At the r2SCAN+rVV10 level, monoclinic Mn2NbTe6 (space group C2/m) (remark: doubtful: it relaxed to a cell whose proportions differ from the given one's by over 8%) shows a mean atomic volume of 27.1 Å^3/atom.

In the lab, unstrained ZrCaO3 (orthorhombic perovskite, Pnma) shows a refractive index of 2.06 (at 589 nm, greatest principal value). According to r2SCAN meta-GGA, orthorhombic perovskite ZrCaO3 (uniaxial ε_[010] = +1.6%, ε⊥ = 0) has a strong optical absorption onset E_onset at 10 μm⁻¹ of 4.888 eV, a reflectance (589 nm) of 12.78 %, a 589 nm refractive index of 2.113, a k (589 nm) of 0.000, a 193 nm refractive index of 2.501 and a k (193 nm) of 1.313.

According to DFT (PBEsol), cubic RuTaLiSi (space group F-43m) has a static dielectric constant ε0 of 36.0.

According to PET-OMat-S (machine-learned potential), trigonal Mn2PbCl6 (space group P-31m) (uniaxial ε_[0001] = +2%, ε⊥ = 0) has an E_strain of 1.329 meV per atom and a uniaxial normal stress (compression negative) of 0.789 GPa.

According to vdW-DF3-opt2, tetragonal NbSe (space group P4/nmm) (remark: doubtful) has a Fermi-surface average of vF of 3.646 10⁵ m/s.

According to CHGNet 0.3.0 (machine-learned potential), LaRh3B (space group Pm-3m) has an arithmetic mean of the Voigt and Reuss shear moduli of 19.23 GPa, a VRH Young's modulus of 55.38 GPa, an elastic stiffness coefficient c11 of 210.0 GPa, an elastic stiffness coefficient c12 of 125.5 GPa, an elastic stiffness coefficient c44 of 10.63 GPa and a Voigt-Reuss-Hill Poisson ratio ν_VRH of 0.440.

According to WC, tetragonal TiLi4S4 (space group I-42m) has a mean atomic volume of 20.3 Å^3/atom.

According to PBEsol+SOC, monoclinic Cd3MnMg4S4Te4 (space group Cm) (ε_[010] = +4.5%, uniaxial) has a magnetization M of 0.31 μ_B/atom.

According to r2SCAN+D4, O (space group P42/mnm) (at 2 GPa) has a highest spin moment of any atom of 0.829 μB and a median of the optical transition energies of 15.30 eV.

According to OFR2, Y4BiSb3 (space group Cmmm) has a N(E) within ~0.2 eV of EF of 0.124 states/eV per atom.

According to DFT (PBEsol), monoclinic Ag2SrGeS3Se (space group P21) (remark: doubtful: the gap is so narrow that the bands may be inverted) has a CBM effective mass of 0.24 m0.

At the r2SCAN meta-GGA level, hexagonal PdCuMg4Ge2 (space group P-6m2) (ε_[1-100] = +1%, uniaxial) shows a unit-cell parameter a of 4.359 Å, a length of lattice vector c of 8.679 Å, a mass per unit volume of 4.835 g/cc, an avg. NN distance rNN of 2.683 Å, a shortest Pd–neighbor distance in the first coordination shell of 2.503 Å and a longest Pd bond length in the first coordination shell of 2.514 Å.

According to DFT (PBEsol), tetragonal Pt2YGe2 (space group P4/nmm) (P = 3 GPa) has a unit-cell parameter a of 4.061 Å, a length of lattice vector c of 10.71 Å, a mass per unit volume of 11.74 g/cc, an avg. NN distance rNN of 2.575 Å, a shortest Y–neighbor distance in the first coordination shell of 3.070 Å and a longest Y bond length in the first coordination shell of 3.441 Å.

At the r2SCAN meta-GGA level, orthorhombic Pd3Pt3ScY5 (space group Imm2) shows a N(E) within ~0.4 eV of EF of 0.567 states/eV per atom.

According to DFT-LDA, hexagonal Al3NiPt2Hf3 (space group P-62m) (remark: doubtful: it includes the strain energy of another functional's geometry) has a formation enthalpy of -0.92 eV/atom.

At the r2SCAN+SOC level, tetragonal PtMoTa2 (space group P4/mmm) shows a formation enthalpy of -0.40 eV/atom.